First-principles data

aqueous complexation reaction [Ru(H<sub>2</sub>O)<sub>6</sub>]3+ + CH<sub>4</sub>N<sub>2</sub>S = [Ru(CH<sub>4</sub>N<sub>2</sub>S)(H<sub>2</sub>O)<sub>5</sub>]3+ + H<sub>2</sub>O, ligand, in any protonation state: thiourea
functional: PBE0-D3(BJ)/SMD//B3LYP-D4 with no outer waters
remark: the same calculation in ωB97M-V/SMD missed its lab check; the method's mean absolute error on like measurements is 8.8 log units
log10 of the binding constant at 25 °C: 11.8

a-Si<sub>3</sub>N<sub>4</sub> with 4.3 NH<sub>2</sub>/nm² and 4.3 NH/nm², reaction Mo(CO)6 → MoC6O6(NH2)* (in which the surface's Si-N bond parts, with what it took from the surface in brackets) at a full inhibitor layer of methanesulfonic acid (bound by MeSO3H + NH2* → CH3SO3* + NH3; 3.4 per nm²), lateral cell area: 1.16 nm²
functional: rev-vdW-DF2//r2SCAN+rVV10
remark: not checked against measurements; an unconfirmed saddle; its edge-sharing tetrahedra may be unusually reactive; one patch of a glass that a learned potential made; the slab has a lower form
transition-state energy (relative to the separated reactants): 1.92 eV
activation barrier (from the adsorbed state): 2.44 eV
shift of the transition-state energy by the inhibitor (inhibited less uninhibited surface, each at its best site): 0.88 eV

tetragonal Ti<sub>2</sub>Rh intermetallic (No. 139), DFT-r2SCAN optimised crystal structure
functional: DFT (PBEsol)
product ρλ of resistivity and mean free path (constant mean free path, along a): 12.7 ×10⁻¹⁶ Ω m²
product ρλ of resistivity and mean free path (constant mean free path, along c): 20.9 ×10⁻¹⁶ Ω m²
product ρλ of resistivity and mean free path (constant mean free path, from the conductivity's mean over directions): 14.6 ×10⁻¹⁶ Ω m²

c-CH<sub>2</sub>CH<sub>2</sub>CH<sub>2</sub>CHCH on CoAl(110) with mixed Al/Co termination
functional: rev-vdW-DF2
zero-point energy change on adsorption: -0.03 eV
net Bader charge on the adsorbate: -0.58 e
work function change on adsorption (one adsorbate per 0.91 nm²): -0.84 eV
highest harmonic wavenumber of the adsorbate: 2996 cm-1

the gas-phase dissociative ionization e⁻ + Te(CF3)Cl → Te(CF3) + Cl⁺ + 2 e⁻
functional: ωB97M-V//ωB97X-D3(BJ)
remark: not checked against measurements
thermochemical threshold energy at 0 K: 15.53 eV

Ti adatom on free-standing monolayer h-BN
functional: rev-vdW-DF2
remark: not checked against measurements
formation energy when neutral (from hcp Ti): 4.44 eV

gas-phase electron-impact dissociative ionization Ni(OH) + e⁻ → OH⁺ + Ni + 2e⁻
functional: r2SCAN-D4//ωB97X-D3(BJ)
remark: not checked against measurements; the double hybrid and the other functionals disagree; an electronic state is unsure
thermochemical threshold energy at 0 K: 16.41 eV

MeOH adsorbed on AlN(0001), with NH2 on three in four of the top Al atoms and NH3 on the rest, molecularly adsorbed at 1.00 per nm²
functional: r2SCAN+rVV10
remark: the slab has an unscreened polarization field
deformation energy of the surface: 0.06 eV
deformation energy of the adsorbate: 0.01 eV
interaction energy of the deformed adsorbate and surface: -0.50 eV
nonlocal dispersion term of the adsorption energy: -0.13 eV
zero-point energy change on adsorption: 0.04 eV
highest harmonic wavenumber of the adsorbate: 3357 cm-1

CH<sub>2</sub>(ads) on HfN(100) with Hf/N termination
functional: rev-vdW-DF2
remark: the program warned about an electronic state
shortest bond from adsorbate C to surface Hf: 2.30 Å
C-H bond length within the adsorbate: 1.11 Å

single layer of In<sub>2</sub>S<sub>3</sub> adopting an α-In<sub>2</sub>Se<sub>3</sub>-type lattice, biaxially strained by +4%, initialized in a polar state and then relaxed, six-coordinate metal layer above the four-coordinate one
functional: r2SCAN+rVV10
remark: not checked against measurements
calculated band gap: 1.3 eV

orthorhombic rhenium boride Re<sub>3</sub>B (No. 63), r2SCAN cell and atomic positions, with b > c > a
functional: DFT (PBEsol)
ballistic conductance per area (across the (111) plane): 0.918 ×10¹⁵ S/m²

an O vacancy near the interface of amorphous HfO2 on amorphous InGa3Zn2O8, 1.0 Å into the amorphous HfO2 from interface 1, total charge 0, reaction: the O vacancy + H2 → 2 H on its cations
functional: DFT (r2SCAN)
remark: one path at one site in one model; the H2 is bound to the site; the reactants have a lower arrangement; not checked against measurements
forward barrier: 0.05 eV
reaction energy (final less initial state): -1.50 eV

SiO2 (P3121), α-quartz structure, in tension along [2-1-10], other stresses relaxed
functional: DFT (r2SCAN)
remark: not checked against measurements; approximate; only a few wavevectors were tested
true stress at the first instability (by a soft phonon): 44.5 GPa
engineering tensile strain at the first instability: 32.5 %

electron-attachment-induced cleavage of vapor-phase SiH<sub>3</sub>(OH) into neutral SiH<sub>2</sub>(OH) and the atomic hydrogen anion
functional: B2GP-PLYP-D3(BJ)//ωB97X-D3(BJ)
remark: not checked against measurements
thermochemical threshold energy at 0 K: 3.34 eV

gas-phase reaction Ti(OiPr)4 → TiH(OiPr)3 + Me2CO
functional: PBE0-D3(BJ)
magnitude of the transition state's imaginary frequency: 115 cm-1
C-H distance in the transition state (breaking bond): 2.111 Å
Ti-O distance in the transition state (breaking bond): 2.284 Å
Ti-H distance in the transition state (forming bond): 1.752 Å

one Sr atom on free-standing pristine monolayer GaS
functional: rev-vdW-DF2 on r2SCAN+rVV10 geometries
remark: the same calculation in r2SCAN+rVV10 missed its lab check
binding energy (at its deepest site, against the free atom, positive if bound): 1.51 eV
energy relative to the free atom (at the transition state for passing through): 1.81 eV

wurtzite Al<sub>0.83</sub>Sc<sub>0.17</sub>N alloyed with In at 16.7% of the cation sites, fully relaxed Al<sub>32</sub>Sc<sub>8</sub>In<sub>8</sub>N<sub>48</sub> supercell, one special quasi-random structure
functional: DFT (r2SCAN)
remark: the same calculation in r2SCAN+rVV10 missed its lab check
electromechanical coupling kt²: 8.8 %

isolated neutral Mg–Y diatomic system, putative electronic ground state
functional: scalar-relativistic r2SCAN
energy of the next electron configuration found above the lowest (2.6 Å apart): 0.39 eV
energy of the next electron configuration found above the lowest (2.8 Å apart): 0.12 eV
energy of the next electron configuration found above the lowest (3 Å apart): 0.04 eV

Cl_O in amorphous In-Ga-Zn-O (In:Ga:Zn = 1:1:2), O site originally coordinated by Ga (1.88 Å) and three Zn (2.02, 2.07, 2.08 Å), E<sub>F</sub> at the CBM, referenced to ½Cl<sub>2</sub> and ½O<sub>2</sub>
functional: HISS
remark: a learned potential made the glass; not checked against measurements; one site in one model; may include the glass's own relaxation
formation energy (charge +1): 2.52 eV
formation energy (charge -1): 4.55 eV

SiO2 on Si(001) under 1.5% biaxial tension, mean line of the regular O atoms inside the amorphous SiO2 in a stack
functional: PBEsol on HSE06 geometries
remark: one small model of the interface
standard deviation over atoms of the initial-state O 1s shift: 0.16 eV

O vacancy in a stack of monoclinic HfO<sub>2</sub>(010) sandwiched between Pt(111) electrodes, in monoclinic HfO<sub>2</sub>, 9.7 Å from the outermost electrode layer at interface 2, site with 3 Hf nearest neighbours, areal density 9.4×10¹³ cm⁻²
functional: hybrid DFT (HSE06)
remark: one site in one model; includes a wider rearrangement of the stack; a lone defect's would differ; includes a false magnetism of the electrode; far spins add noise; not checked against measurements
formation energy at the electrode's Fermi level (against O2 molecules): 5.20 eV
scavenging energy to move this site's O into the electrode (negative if favourable) (between the electrode's inner atoms): 6.36 eV
energy to move this site's O to the nearer interface (negative if favourable): 2.80 eV

(55-1)/(117)[1-10] asymmetric tilt CSL boundary (Σ = 3) in B1-phase TaC
functional: DFT (PBEsol)
remark: not checked against measurements; a lower structure may exist
work of separation: 4.31 J/m²

hydroxylated rutile SnO2(110), with 4.7 terminal OH and 4.7 bridging OH per nm², after replacing 4.7 OH per nm² by F, lateral cell area of 1.29 nm²
functional: HSE06//r2SCAN+rVV10
remark: sensitive to the slab's thickness
highest occupied level of the slab's upper half (relative to vacuum): -9.72 eV
lowest unoccupied level of the slab's upper half (relative to vacuum): -6.18 eV

the gas-phase ion-pair formation e⁻ + SiHCl → SiH⁺ + Cl⁻ + e⁻
functional: PBE0-D3(BJ)//ωB97X-D3(BJ)
remark: not checked against measurements
thermochemical threshold energy at 0 K: 8.94 eV

isolated neutral H–K diatomic system, lowest state found, E(AB) − E(A) − E(B)
functional: scalar-relativistic MP2
remark: not checked against measurements
interaction energy (0.3 Å apart): 239.5 eV
interaction energy (0.35 Å apart): 174.8 eV
interaction energy (0.4 Å apart): 129.2 eV
interaction energy (0.45 Å apart): 96.50 eV
interaction energy (0.5 Å apart): 72.87 eV
interaction energy (0.6 Å apart): 43.19 eV

aqueous-phase ligand substitution [Fe(H<sub>2</sub>O)<sub>6</sub>]²⁺ + C<sub>4</sub>H<sub>4</sub>O<sub>6</sub>²⁻ → [Fe(C<sub>4</sub>H<sub>4</sub>O<sub>6</sub>)(H<sub>2</sub>O)<sub>3</sub>] + 3 H<sub>2</sub>O, ligand, in any protonation state: L-tartrate
functional: r2SCAN-D4/SMD//B3LYP-D4 with no outer waters
remark: the same calculation in ωB97M-V/SMD missed its lab check; the method's mean absolute error on like measurements is 8.8 log units
log10 of the binding constant at 25 °C: 10.2

amorphous In-Zn oxide (In:Zn = 1:1), Zn atom (bonded to 4 O at 1.91 to 2.03 Å) (the 2nd highest in coupling of 3 such), defect-free, quenched sample 1
functional: DFT (r2SCAN)
remark: such values missed their lab check; a learned potential made the glass
quadrupole coupling C_Q of ⁶⁷Zn: 11.3 MHz
field-gradient asymmetry η: 0.42

SiI<sub>2</sub>CH<sub>2</sub>CHCH<sub>2</sub>(ads) → CH<sub>2</sub>CHCH<sub>2</sub>(ads) + SiI<sub>2</sub>(ads) on RhSi(011) with Si termination, MnP structure type, axes b < a < c
functional: RPBE//rev-vdW-DF2
remark: the barrier may be far too high, as the path may not begin at the reactant's lowest pose
activation barrier from the adsorbed reactant: 0.63 eV

gaseous Mo(CO)(NO)⁻, singlet, anion of: carbonyl(nitrosyl)molybdenum
functional: r2SCAN-D4//ωB97X-D3(BJ)
remark: the triplet is spin-contaminated, so the true gap may differ much
electronic energy of the triplet relative to the singlet: 0.31 eV

bare W(110), surface W atom (bonded to 10 W, and to N of the adsorbate; level with the adsorbate-free surface's top heavy atom; one of 4 alike) beside adsorbed atomic N, coverage 0.88 per nm²
functional: r2SCAN ΔSCF on r2SCAN+rVV10 geometries
remark: its lab check passed, but had no case like this
core-level W 4f7/2 binding energy (from the Fermi level, calibrated to one measured line): 31.41 eV
core-level W 4f7/2 binding-energy shift (relative to the substrate's own line): 0.02 eV
initial-state part of the W 4f7/2 shift (relative to the substrate's own line): 0.08 eV
final-state (screening) part of the W 4f7/2 shift (relative to the substrate's own line): -0.06 eV

SiHBr2 adsorbed on Si-terminated TiSi(210) (axes b < c < a)
functional: r2SCAN+rVV10//rev-vdW-DF2
remark: the same calculation in rev-vdW-DF2 missed its lab check
formation energy (against HBr(g), SiH4(g) and H2(g)): -3.20 eV

a rearranged form of amorphous InGaZnO4 with OH, after replacing 1.7 OH per nm² by Cl, 1.16 nm² cell
functional: r2SCAN+rVV10
remark: one patch of a glass that a learned potential made
number of broken back bonds in the cell: 0.0